DFT results

With r²SCAN, we obtain for a Si-on-Hf substitution complexed with a Sr-on-Hf substitution (SiHf–SrHf) in ordered Hf<sub>0.5</sub>Zr<sub>0.5</sub>O<sub>2</sub> [Pc] (polar orthorhombic phase, Hf and Zr in alternate (001) planes, charge -2, atom: Sr with 8 O at 2.35 to 3.02 Å, part of the defect) a ground-state partial charge on strontium from Bader analysis of 1.59 e.
With r2SCAN on HSE06 geometries, we obtain for a Ca-on-Ga substitution complexed with a Si-on-Ga substitution (CaGa–SiGa) in β-gallia (charge +1, spin 1/2, on the Ga site with 4 O at a mean 1.84 Å and the Ga site with 6 O at a mean 2.00 Å, about C1 symmetry, nucleus: O with 3 Ga at 1.84 to 1.96 Å, 2.84 Å from the atom with the most spin) a quadrupolar coupling constant χ of oxygen-17 of 3.77 MHz and a site spin magnetisation (Voronoi-cell integration) of 0.077 electrons.
Calculations on InN:Ge (P6_3mc, N_Ge = 8.9×10²⁰ cm⁻³, substitutional on 2.78% of the In sublattice) (non-SOC calculation, ordered array of neutral impurities, host at its undoped r2SCAN lattice constants) with LAK on r2SCAN geometries (remark: the same calculation in HSE06 missed its lab check) yield a calculated E<sub>g</sub>(charged) − E<sub>g</sub>(neutral) for the undoped host with as many extra electrons in jellium of -0.018 eV, an optical gap widening in a charged cell of the undoped host with as many extra electrons and a uniform positive background of 1.662 eV, an optical effective mass of the undoped host with the same number of electrons added in a jellium background of 0.413 m_e and an unscreened ħω_p (undoped host, same electron count, jellium background) of 1.72 eV.
Calculations on vacant O site in low-density amorphous InGaZnO<sub>4</sub> (mass density 5.24 g/cm³) (average over sites) with HSE06 (relaxed in HSE06) + transition-state theory with r2SCAN prefactors (remark: a learned potential made the glass; not checked against measurements) yield a log10 of the vacancy hop rate (s⁻¹), lowest-barrier hop, charge state +2, 100 °C of 3.1.
Calculations on AlN (aluminium nitride) [F-43m] (sheared along [-1-12] on (111), cell otherwise free to relax) with r²SCAN (remark: past the first instability in r2SCAN) yield a relative change in shear-plane spacing at 42% shear strain of 4.7 %.
Calculations on the aqueous cleavage of the Si-H bond of Si-H on the dimer of a nine-atom cage cut from Si(100) and capped with H (a cluster model of silicon) by acid hydrolysis with H3O⁺ (explicit solvation by 3 extra waters, 1 molar etchant, direct channel, not via an adduct) with ωB97M-V/SMD//B3LYP-D4 (remark: this method missed its lab check; the change with temperature is unreliable; probably too high, as the hydronium must stay beside the bond) yield a free energy of activation ΔG<sub>act</sub> (80 °C, max. rise from reactants or any prior minimum) of 186.0 kJ mol⁻¹, a log10 of the Eyring rate constant per bond (s⁻¹) at 80 °C and 1 M etchant of -14.6, a free energy of activation ΔG<sub>act</sub> (160 °C, max. rise from reactants or any prior minimum) of 201.4 kJ mol⁻¹ and a log10 of the Eyring rate constant per bond (s⁻¹) at 160 °C and 1 M etchant of -11.3.
Calculations on perovskite-type BaSnO<sub>3</sub> ((111) film, +2% epitaxial strain, R-3m structure, pseudocubic cell with a ≤ b ≤ c) with r2SCAN+rVV10 (remark: this method missed its lab check; functionals give different space groups; r2SCAN+rVV10 missed a lab check of how strain shifts anatase's soft mode) yield a soft-mode fraction of the ionic dielectric constant along a of 0.30 and a soft-mode share of the b-axis lattice permittivity of 0.30.
Calculations on aqueous Si-C hydrolysis of low-k OSG (cluster model Si(OH)<sub>3</sub>-CH<sub>3</sub>) (dissociative (D) path, 6 added explicit waters, pure H2O) with ωB97M-V/SMD//B3LYP-D4 (remark: this method missed its lab check; no saddle was found, so a constrained structure stands in for it) yield a ΔG of TS2 vs. separated reactants (Si–O formation, 25 °C) of 132.0 kJ mol⁻¹.
With HSE, we obtain for C substituting for Si close to the interface between SiO<sub>2</sub> and 4H-SiC(11-20) (site in the amorphous SiO<sub>2</sub> film, 0.6 Å off interface 2, bonds to 1 carbon and 3 oxygen) (remark: one site in one model; involves a charge that breaks a bond of the interface's own; its depth differs with its charge; this method missed its lab check; includes rebonding) a vertical transition level for charge -1 to -2 above the VBM of 4H-SiC of 3.39 eV, a Franck-Condon shift in the final state of the -1 → -2 charge transition of 0.58 eV, a vertical transition level for charge -2 to -1 above the VBM of 4H-SiC of 2.09 eV, a Franck-Condon shift in the final state of the -2 → -1 charge transition of 0.72 eV and a mass-weighted displacement ΔQ between charge states -1 and -2 of 11.1 amu^½ Å.
Calculations on a free-standing 1.86 nm thick (110) film of RuSi [Pm-3m] (9 atomic layers) with r²SCAN yield a separation of atomic planes 1 and 2 from the top after relaxation of 2.049 Å, a separation of atomic planes 2 and 3 from the top after relaxation of 2.062 Å and a separation of atomic planes 3 and 4 from the top after relaxation of 2.056 Å.
Calculations on the [V(NH<sub>2</sub>OH)(H<sub>2</sub>O)<sub>5</sub>]3+ cation in aqueous media (octahedral, triplet, ligand bound by 1 O on N, protonated at amine N; ligand, in any protonation state: hydroxylamine) with ωB97M-V/SMD//B3LYP-D4 with no outer waters yield a highest occupied MO energy of -10.767 eV, a LUMO energy level (E<sub>LUMO</sub>, potentially a diffuse state) of -0.931 eV, a solvation energy ΔE<sub>solv</sub> in implicit solvent of -1884.1 kJ mol⁻¹ and an electric dipole moment μ (centre-of-mass origin) of 5.99 D.
With HSE, we obtain for a N-on-As substitution complexed with an O-on-As substitution (NAs–OAs) in zinc-blende gallium(III) arsenide [F-43m] (charge 0, spin 1/2, about Cs symmetry, nucleus: O with 3 Ga at 1.99 to 2.00 Å, part of the defect, 3.26 Å from the atom with the most spin) (remark: this charge is never the stable one) a ¹⁷O principal hyperfine coupling constant (smallest in magnitude) of -48.8 MHz, an oxygen-17 hyperfine interaction tensor eigenvalue with the middle absolute value of -49.0 MHz, a ¹⁷O principal hyperfine coupling constant (largest in magnitude) of -61.9 MHz and a core contribution to the ¹⁷O Fermi contact term of 2.53 MHz.
Calculations on NbN (niobium mononitride) [Fm-3m] ((100) equi-biaxial tensile straining with free Poisson relaxation perpendicular to the plane) with r²SCAN (remark: in r2SCAN the structure is unstable, or nearly so, even before it's strained) yield an in-plane Cauchy stress (σ<sub>1</sub> + σ<sub>2</sub>)/2 under 0.8% biaxial strain of 5.89 GPa, an in-plane Cauchy stress (σ<sub>1</sub> + σ<sub>2</sub>)/2 under 2% biaxial strain of 13.3 GPa, an in-plane Cauchy stress (σ<sub>1</sub> + σ<sub>2</sub>)/2 under 4% biaxial strain of 23.2 GPa, an in-plane Cauchy stress (σ<sub>1</sub> + σ<sub>2</sub>)/2 under 6% biaxial strain of 30.4 GPa, an in-plane Cauchy stress (σ<sub>1</sub> + σ<sub>2</sub>)/2 under 8% biaxial strain of 35.0 GPa and an in-plane Cauchy stress (σ<sub>1</sub> + σ<sub>2</sub>)/2 under 10% biaxial strain of 37.9 GPa.
Calculations on an O atom (bonded to 2 Ga and 1 Zn; 3.54 Å from the defect) at interstitial H (charge +1; as a hydroxyl; nearest metals Ga at 2.5 Å, In at 2.6 Å, In at 2.8 Å, In at 2.8 Å and In at 3.1 Å) in amorphous InGaZnO_x (In/Ga/Zn molar ratio 2/3/1) with r²SCAN (remark: such values missed their lab check; a learned potential made the glass) yield a ¹⁷O quadrupole coupling constant (C_Q) of -4.25 MHz and an asymmetry parameter η of the electric field gradient tensor of 0.86.
With r2SCAN on HSE06 geometries, we obtain for a substitutional In impurity complexed with interstitial Co (In<sub>Si</sub>–Co<sub>i</sub>) in c-elemental silicon (charge 0, spin 1, about C3v symmetry, nucleus: Si with 4 Si at 2.33 to 2.39 Å and 1 Co at 2.46 Å, 2.46 Å from the atom with the most spin, mean of 3 alike) a site spin magnetisation (Voronoi-cell integration) of 0.026 electrons.
Calculations on the reaction CHCCHCHO* + O* → CHCCHCO* + OH* on the Rh(100) surface with rev-vdW-DF2 (remark: not checked against measurements) yield a ΔE<sub>r</sub> (each adsorbed species calculated separately) of 0.04 eV.